Computed values

HCOOH(ad) → COOH(ad) + H(ad) on Cp/Mo(321) (Cp precoverage 2.4 × 10¹⁴ cm⁻²), supercell area of 1.67 nm²
functional: rev-vdW-DF2
remark: not checked against measurements; the layer has a lower arrangement that the search missed
reaction energy (each species adsorbed separately): -0.33 eV

isolated Ni adatom on Hf(0001) at an A step (square microfacet)
functional: transition-state theory on r2SCAN+rVV10 with PBEsol's prefactor
remark: this method missed its lab check on barriers; the slab's magnetism may be an artefact; the prefactor is assumed, and may be tenfold off
rate per path of descending the step by exchange (25 °C): 0.13 s⁻¹
rate per path of descending the step by exchange (100 °C): 65 s⁻¹
rate per path of descending the step by exchange (250 °C): 75000 s⁻¹
rate per path of descending the step by exchange (400 °C): 3.7e+06 s⁻¹

BN (space group F-43m), vacancy of N next to interstitial H, charge +1, spin 1/2, about C3v symmetry, nucleus: B with 4 N at 1.55 to 1.56 Å, 3.51 Å from the atom with the most spin, mean of 3 alike
functional: PBEsol on HSE06 geometries
isotropic ¹¹B hyperfine coupling a: 6.87 MHz
axial ¹¹B hyperfine coupling b (A∥ = a + 2b): 1.08 MHz
quadrupole coupling eQVzz/h of ¹¹B: -0.08 MHz
net spin on the atom (in its Voronoi cell): 0.008 electrons

CH<sub>4</sub>/CH<sub>3</sub>-covered δ-Ni<sub>2</sub>Si(100) (b < a < c, Ni-terminated, 7.6 CH<sub>3</sub>/nm²), supercell area of 1.05 nm²
functional: rev-vdW-DF2
remark: the search may have missed a lower arrangement of the layer
net Bader charge on the adsorbate: 0.00 e
work function change on adsorption: -0.02 eV
highest harmonic wavenumber of the adsorbate: 3059 cm-1

zinc blende ZnS, σ<sub>ij</sub> = 0 for all components
functional: HSE06 on r2SCAN+rVV10 geometries
remark: this method missed its lab check
calculated band gap: 3.43 eV

monoclinic zirconium(IV) oxide, interstitial iron atom, in the lowest-lying minimum on its diffusion path
functional: DFT (PBEsol)
remark: a rival form or path lies close; the supercell may bias an open shell's anisotropy; not checked against measurements
lowest principal value of the elastic dipole (positive if it expands the crystal) (charge +3, Fermi level at the valence band top): 1.1 eV
middle principal value of the elastic dipole (positive if it expands the crystal) (charge +3, Fermi level at the valence band top): 6.4 eV
highest principal value of the elastic dipole (positive if it expands the crystal) (charge +3, Fermi level at the valence band top): 15.3 eV

gas-phase formation of Mo(CH2CHCH2)3Cl and Al(CH2CHCH2)Cl2 from Mo(CH2CHCH2)4 and AlCl3 via ligand exchange
functional: ωB97X-D3(BJ)
Mo-Cl distance (new bond in the first product): 2.39 Å
Mo-Cl Mayer bond order (new bond in the first product): 0.99
Hirshfeld charge on the Mo in the first product: 0.54 e
Al-C distance (new bond in the second product): 1.94 Å
Al-C Mayer bond order (new bond in the second product): 1.52
Hirshfeld charge on the Al in the second product: 0.48 e

alpha-quartz silicon(IV) oxide (space group P3<sub>2</sub>21), substitutional iridium on the silicon site, charge -1, spin 1, about C2 symmetry, nucleus: Si with 4 O at 1.60 to 1.63 Å, 3.03 Å from the atom with the most spin, mean of 2 alike
functional: DD-PBE0 on HSE06 geometries
net spin on the atom (in its Voronoi cell): 0.001 electrons

hydroxylated (0001) surface of α-Al<sub>2</sub>O<sub>3</sub> with a bridging OH density of 15.3 nm⁻², V atom (in Cl2OV; bonded to O and 2 Cl, and to 3 O of the surface) of the adsorbed product of the step O-H* + VOCl3 → O-VOCl2* + HCl, coverage 0.73 × 10¹⁴ cm⁻²
functional: r2SCAN ΔSCF on r2SCAN+rVV10 geometries
remark: not checked against measurements; the product may have lower forms; less sure, as electrons probably drifted into a level that the hole pulls down; less sure for a transition metal in a compound
core-level V 2p3/2 binding-energy shift (relative to V bonded to O and 3 Cl in gaseous VOCl3): -3.31 eV
final-state (screening) part of the V 2p3/2 shift (relative to V bonded to O and 3 Cl in gaseous VOCl3): -1.57 eV

clean (110) face of GaAs, reaction PH3(g) → PH2* + H* (dissociative adsorption; PH2 goes to the Al atom and H to the As atom) at two bonded surface atoms (bare Al and bare As), 1.35 nm² supercell
functional: RPBE//r2SCAN+rVV10
remark: r2SCAN+rVV10 missed its lab check on barriers
activation barrier (from the adsorbed state): 1.31 eV
transition-state energy (relative to the separated reactants): 0.91 eV
reverse barrier: 1.08 eV

amorphous In-Ga-Zn oxide (In:Ga:Zn = 4:1:1), In atom (bonded to 5 O; to 6 O without the defect; 3.69 Å from the defect) at an O vacancy holding two H (charge +2; as one H on metal and a hydroxyl; the missing O was bonded to 3 In; nearest metals In at 2.1 Å, In at 2.1 Å, In at 2.2 Å, In at 3.0 Å and In at 3.5 Å)
functional: HSE06 on r2SCAN geometries
remark: such values missed their lab check, which had only other elements; a learned potential made the glass; the structure isn't a minimum in HSE06; the sign means little, as η is near 1
quadrupole coupling C_Q of ¹¹⁵In: -222 MHz

InGaZnO<sub>4</sub>:Ce (R3m, 11.1% substitution on the In site, [Ce] = 1.4×10²¹ cm⁻³), layered Ga/Zn ordering, periodically repeated neutral impurities, r2SCAN lattice of the pure host crystal, spin-orbit coupling not included
functional: LAK on r2SCAN geometries
remark: not checked against measurements; dopant states pin the Fermi level, so the carrier count is an estimate
mean energy of the third-lowest majority-spin Ce f level in the conduction band (above the valence band edge): 4.90 eV
bottom of the third-lowest majority-spin Ce f level in the conduction band (above the valence band edge): 4.88 eV
top of the third-lowest majority-spin Ce f level in the conduction band (above the valence band edge): 4.94 eV
filling of the third-lowest majority-spin Ce f level in the conduction band: 0.0 %
share on Ce of the third-lowest majority-spin Ce f level in the conduction band: 97 %

H interstitial in amorphous In-Nb-O (In:Nb = 5:1)
functional: r2SCAN meta-GGA
remark: a learned potential made the glass; not checked against measurements
standard deviation over sites of the lowest single-hop barrier (charge +1, the proton moves to another O): 0.30 eV

a-Ga-Zn-O (cation ratio Ga:Zn = 1:1), Ga atom (bonded to 5 O at 1.88 to 2.18 Å), no defects, quench #3
functional: r2SCAN meta-GGA
remark: such values missed their lab check; a learned potential made the glass
quadrupole coupling C_Q of ⁷¹Ga: 31.0 MHz
field-gradient asymmetry η: 0.03

Ru(0001)/w-AlN(0001)/Ru(0001) junction in short circuit, 8 cation planes thick, hcp Ru strained to fit the film, abrupt single-domain model, with 1/3 H added for each outermost cation at its top interface, at the bottom electrode
functional: PBEsol with a finer k-mesh on r2SCAN+rVV10 geometries
remark: the same calculation in r2SCAN+rVV10 missed its lab check; sensitive to the k-mesh; includes any change in the interface's bonding
change in the electron barrier on polarization switching (pointing away from the electrode minus toward it): -0.19 eV

a-Ga-Zn-O (cation ratio Ga:Zn = 1:2), O atom (bonded to 1 Ga and 2 Zn; 3.38 Å from the defect) at interstitial H (charge -1; as H on metal; nearest metals Zn at 1.7 Å, Zn at 1.7 Å, Zn at 2.6 Å, Ga at 2.7 Å and Zn at 2.7 Å)
functional: HSE06 on r2SCAN geometries
remark: such values missed their lab check; a learned potential made the glass; usually not the lowest form at this charge
quadrupole coupling C_Q of ¹⁷O: 5.09 MHz

carbon (C) (space group Fd-3m), substitutional magnesium dopant paired with a substitutional tin dopant, charge +1, spin 1/2, about Cs symmetry, nucleus: C with 3 C at 1.49 to 1.61 Å, 1 Mg at 1.87 Å and 1 Sn at 2.31 Å, 3.11 Å from the atom with the most spin, mean of 2 alike
functional: HSE06 hybrid DFT
principal ¹³C hyperfine value (smallest in size): 23.5 MHz
principal ¹³C hyperfine value (middle in size): 23.8 MHz
principal ¹³C hyperfine value (largest in size): 75.8 MHz
core-polarization part of the isotropic ¹³C hyperfine coupling: -20.2 MHz

a-In-Zn-O (cation ratio In:Zn = 1:5), In atom (bonded to 5 O; 2.85 Å from the defect) at an O vacancy holding two H (charge +2; as one H on metal and a hydroxyl; the missing O was bonded to 2 In and 2 Zn; nearest metals Zn at 1.9 Å, Zn at 1.9 Å, In at 2.6 Å, In at 2.9 Å and Zn at 3.3 Å)
functional: r2SCAN meta-GGA
remark: not checked against measurements; a learned potential made the glass; without the cell's charged background, about 0.2 eV higher per unit of positive charge; with the core hole its sign may differ
initial-state In 1s binding-energy shift (relative to its element's mean in the defect-free film): 0.36 eV
initial-state In 1s binding-energy shift (relative to the same atom without the defect): 0.04 eV

ordered In<sub>0.75</sub>Al<sub>0.25</sub>As (space group P-43m), substitutional cadmium on the aluminum site, alloy with an ordered atomic arrangement
functional: HSE06 hybrid DFT
distance from the Cd atom to its nearest neighbour, As (charge -1): 2.62 Å
displacement of the Cd atom from the lattice site (charge -1): 0.01 Å

AlSb (space group F-43m), Te on Sb's site at the Al core of the 30° Shockley partial, Burgers vector 1/6⟨112⟩, line along ⟨110⟩, glide plane (111), core structure: glide set, with its core atoms paired along the line, one defect per 17.5 Å of line
functional: HSE06 on r2SCAN geometries
remark: the same calculation in r2SCAN missed its lab check in Si; includes the potential of a charged line, which depends on the cell
binding energy to the dislocation (positive if they attract, Fermi level 0.28 eV above the valence band): 0.35 eV
binding energy to the dislocation (positive if they attract, Fermi level 1.35 eV above the valence band): 0.35 eV

amorphous In-Zn oxide (In:Zn = 5:1), O atom (of a hydroxyl; neighbours In at 2.24 Å (which has 6 O), In at 2.30 Å (6 O), In at 2.32 Å (5 O); H at 0.973 Å; 0.97 Å from the defect) at interstitial H (charge -1; as a hydroxyl; nearest metals In at 2.6 Å, In at 3.0 Å, In at 3.0 Å, In at 3.3 Å and In at 3.3 Å)
functional: r2SCAN meta-GGA
remark: such values missed their lab check; a learned potential made the glass; the structure isn't a minimum in HSE06; it may ionize in a larger cell; metals trap two of the electrons, and in HSE06 such forms are almost never as stable as charge +1; includes a lasting rearrangement of the glass
quadrupole coupling C_Q of ¹⁷O: -6.81 MHz
field-gradient asymmetry η: 0.24

boron monophosphide (BP) (space group F-43m), (112) antiphase boundary, cell with two inequivalent boundaries, repeated every 30 Å
functional: HSE06 on r2SCAN geometries
remark: not checked against measurements
calculated band gap narrowing: 0.581 eV
valence band edge relative to the perfect crystal's: 0.214 eV
conduction band edge relative to the perfect crystal's: -0.367 eV
calculated band gap without the fault: 1.959 eV

surface reaction Si<sub>3</sub>H<sub>8</sub>(ads) → SiH<sub>3</sub>SiHSiH<sub>3</sub>(ads) + H(ads) on Co/Si-terminated CoSi(100) initially covered with CO at 3.4 per nm², supercell area of 1.17 nm²
functional: harmonic transition-state theory on optB88-vdW//rev-vdW-DF2
remark: the same calculation in rev-vdW-DF2 missed its lab check on clean surfaces' barriers; an adsorbate has partly split; the barrier may be too low, as DFT didn't follow the whole path
log10 of the backward rate constant in s⁻¹ (300 °C, per site at unit coverages): 5.9

molybdenum monophosphide (MoP) (space group P-6m2), substitutional tin on the molybdenum site, chemical-potential range limited by precipitation of the pure elements or by vacancies forming spontaneously, without other compounds as competing phases
functional: r2SCAN meta-GGA
remark: not checked against measurements
solution energy (Mo-rich, Sn from bulk Sn): 4.99 eV
solution energy (P-rich, Sn from bulk Sn): 3.58 eV

OsAl (space group Pm-3m), K migration by the vacancy mechanism, on Al's site, paired with a vacancy of Al
functional: r2SCAN meta-GGA
remark: not checked against measurements; in the lowest pair an atom of Os has filled the Al vacancy and left its own site empty
solute-vacancy binding energy (positive if they attract): 2.20 eV

4H-carborundum, interstitial tantalum atom, 4H phase, defects with charge +3, ignoring phonon scattering by free carriers, mean over crystal directions
functional: r2SCAN + T-matrix and Boltzmann transport
remark: this method missed its lab check on dopants that give free carriers; the defect's scattering is probably a little low; rough, as it's largely extrapolated to long waves
lattice thermal conductivity at 300 K (1e21 defects/cm³): 29.5 W/(m K)

low-density amorphous InGaZnO<sub>4</sub> (5.24 g/cm³), Zn atom (bonded to 4 O; 3.94 Å from the defect) at an O vacancy with one H 3.1 Å away (charge -1; as H on metal; the missing O was bonded to 1 In, 2 Ga and 1 Zn; the metals nearest to the vacant site are Zn at 1.6 Å, In at 2.0 Å, Ga at 2.3 Å, In at 3.2 Å and Ga at 3.4 Å)
functional: HSE06 on r2SCAN geometries
remark: such values missed their lab check; a learned potential made the glass; it may ionize in a larger cell; metals trap two of the electrons, and in HSE06 such forms are almost never as stable as charge +1
quadrupole coupling C_Q of ⁶⁷Zn: 23.2 MHz

short-circuited Ru(0001)/Pca2_1-Hf<sub>0.5</sub>Zr<sub>0.5</sub>O<sub>2</sub>(111)/Ru(0001) heterostructure, 6 cation planes thick, ordered alloy, hcp Ru strained to fit the film, abrupt single-domain model, polarization counted from cubic fluorite, with Sn in place of all the outermost cations at its top interface, polarized toward the top interface
functional: PBEsol on r2SCAN+rVV10 geometries
remark: not checked against measurements
out-of-plane electric field in the film (negative if it opposes the polarization): 2.2 MV/cm

Si-O bond hydrolysis of Si(OH)<sub>2</sub>F-OH with H<sub>3</sub>PO<sub>4</sub> assistance in aqueous medium, plus 3 explicit H2O, etchant conc. 1 M, proceeding associatively
functional: ωB97M-V/C-PCM//B3LYP-D4
remark: this method missed its lab check; in ωB97M-V/SMD it lies below a neighboring minimum, so is no barrier from that side
Gibbs energy of the second transition state relative to the separated reactants (2 H transfers, 25 °C): 49.5 kJ/mol

beta-Si3N4 (space group P63/m), Ge on Si's site next to Ge on Si's site, net spin 0 μB at charge 0 and 1 μB at charge -1
functional: HSE06 hybrid DFT
remark: one charge is never the lowest (negative U); the pair isn't bound at some charges; such values missed their lab check
relaxation energy (charge 0, from the geometry of charge -1): 1.70 eV
Huang Rhys factor (charge 0, from the geometry of charge -1): 37
effective phonon energy (charge 0, along the 0/-1 configuration coordinate): 42 meV
effective phonon energy (charge -1, along the 0/-1 configuration coordinate): 40 meV
emission width at 0 K (hole capture at charge -1): 0.69 eV

oxygen vacancy with 2 incorporated hydrogen atoms near the interface of amorphous HfO<sub>2</sub> on amorphous Al<sub>2</sub>O<sub>3</sub>, z = 0.1 Å into amorphous Al<sub>2</sub>O<sub>3</sub>, with z = 0 at interface 1
functional: HSE06 hybrid DFT
remark: one site in one model; a metastable level; a nearby site is lower; a lower state of another sort isn't counted; this method missed its lab check
transition level above valence band of amorphous HfO2 (+2/+1): 4.77 eV

2×1-reconstructed Si(100) with each dimer atom terminated by one H, reaction Si-H* + Cu(dmap)2 → Si-Cu(dmap)* + Hdmap (ligand exchange on a hydrogen-ended surface; dmap = 1-dimethylamino-2-propoxo), 1.18 nm² supercell
functional: HSE06-D3(BJ)//r2SCAN+rVV10
remark: not checked against measurements; a lower path may exist; the saddle may be that of another motion
overall barrier (largest rise from any state to a later one, desorption included): 1.12 eV